SiHMe3 adsorbed on bare bixbyite In2O3(111), molecular adsorption, coverage 0.56 nm⁻² by RPBE-D3//r²SCAN+rVV10 (remark: not checked against measurements; at best metastable, as a reacted form is lower in r2SCAN+rVV10) -> adsorption energy (negative if bound) -0.70 eV
gas-phase reaction C6H5NH2 + Si(OH)(OSiH3)3 → H2O + Si(OSiH3)3(NHC6H5), second reactant: a molecular model of a lone silanol; surface modeled: silica by r²SCAN-D4//ωB97X-D3(BJ) (remark: not checked against measurements) -> reaction enthalpy at 298 K 37.8 kJ/mol
amorphous InGaZnO4 of low density (4.75 g/cm³), random atom, defect-free by r²SCAN ΔSCF (remark: not checked against measurements; a learned potential made the glass) -> core-level O 1s binding-energy shift (relative to its element's mean in the defect-free film, mean over the 7 sites where it's bonded to 2 Ga and 1 Zn) 0.35 eV, core-level O 1s binding-energy shift (relative to its element's mean in the defect-free film, mean over the 9 sites where it's bonded to 2 In and 1 Ga) -0.20 eV, core-level O 1s binding-energy shift (relative to its element's mean in the defect-free film, mean over the 3 sites where it's bonded to 2 In, 1 Ga and 1 Zn) 0.12 eV, core-level O 1s binding-energy shift (relative to its element's mean in the defect-free film, mean over the 4 sites where it's bonded to 2 In and 1 Zn) -0.58 eV, core-level O 1s binding-energy shift (relative to its element's mean in the defect-free film, mean over the 6 sites where it's bonded to 1 In and 2 Ga) 0.40 eV, core-level O 1s binding-energy shift (relative to its element's mean in the defect-free film, mean over the 14 sites where it's bonded to 1 In, 1 Ga and 1 Zn) -0.13 eV
Al_3 cluster on an h-BN monolayer, lowest-energy isomer identified, without surface reaction by rev-vdW-DF2 (remark: the same calculation in r2SCAN+rVV10 missed its lab check) -> binding energy per atom against isolated adatoms (positive if bound) 1.08 eV, energy to detach one atom as an isolated adatom 1.81 eV, energy per atom relative to the bulk metal 1.95 eV, binding energy per atom against free atoms (positive if bound) 1.40 eV
parallel bilayer of InSe with its upper layer shifted 1/6 of the cell's long diagonal from AbbA AbbA stacking, at +1% biaxial strain, sites lettered from the bottom, anions in capitals, AbbA BccB is at 1/3 by r²SCAN+rVV10 (remark: not checked against measurements) -> energy relative to AbbA BccB stacking 58.73 meV per unit cell, interlayer spacing between the facing atomic planes 3.561 Å, electrostatic potential step (vacuum above minus below) 1.4 mV
HfO2:Al (Pca2₁, 6.25% cation-site substitution, 1.56% of O sites vacant for charge balance), no applied stress, one SQS realization with cell contents Hf30Al2O63 by r²SCAN+rVV10 -> mean static permittivity (at fixed strain) 23.1, static permittivity along the long axis a (at fixed strain) 19.1, static permittivity along b (at fixed strain) 23.3, static permittivity along the polar axis c (at fixed strain) 26.8
AlMe2(OiPr) adsorbed on fluorinated monoclinic HfO2(-111), with 18.3 F per nm², molecular adsorption, coverage 0.76 nm⁻² by HSE06-D3//r²SCAN+rVV10 (remark: not checked against measurements; counts from the monomer, though the vapour can be largely dimers; the surface is metastable, as it has a lower form; a bond of the surface opens) -> adsorption energy (negative if bound) -2.45 eV
clean Ru(0001) vs. SiOCH modelled as methylated a-SiO2 with 2.8 Si-CH3/nm² and 1.4 OH/nm², initial uptake of tricarbonyl(trimethylenemethane)ruthenium after the inhibitor C6H6 (100 Pa; a layer with a one-molecule gap in each cell wherever it stays), precursor gas at 10 Pa by transition-state theory on optB88-vdW//r²SCAN+rVV10 (no better than guessing on published processes) (remark: r2SCAN+rVV10 missed its lab check on sticking probabilities; first steps on ideal surfaces, not a film's selectivity; one patch of a glass that a learned potential made; the slab may have a lower form; this approach missed its lab check on selectivity; uptake on Ru(0001) may be too high; uptake on SiOCH may be too low) -> log10 of the uptake rate on Ru(0001) over that on SiOCH (150 °C) 8.2